Computed values

Calculations on orthorhombic BaKPS4 [Pnma, no. 62] with r2SCAN+rVV10 yield a mean Bader charge (K) of 0.86 e, a mean Bader charge (Ba) of 1.51 e, a mean Bader charge (P) of 1.60 e and a mean Bader charge (S) of -0.99 e. With r2SCAN+rVV10, we obtain for Rb(NH3)2Cl [Ibam] a mean Bader charge (Rb) of 0.87 e, a mean Bader charge (N) of -1.18 e, a mean Bader charge (H) of 0.38 e and a mean Bader charge (Cl) of -0.80 e. Calculations on CdZn4Se5 [R3m] with r2SCAN yield a mean Bader charge (Cd) of 0.79 e, a mean Bader charge (Zn) of 0.84 e and a mean Bader charge (Se) of -0.83 e. Calculations on orthorhombic Ir2CoSc3 [Cmmm, no. 65] with r2SCAN yield a mean Bader charge (Sc) of 1.57 e, a mean Bader charge (Co) of -1.07 e and a mean Bader charge (Ir) of -1.82 e.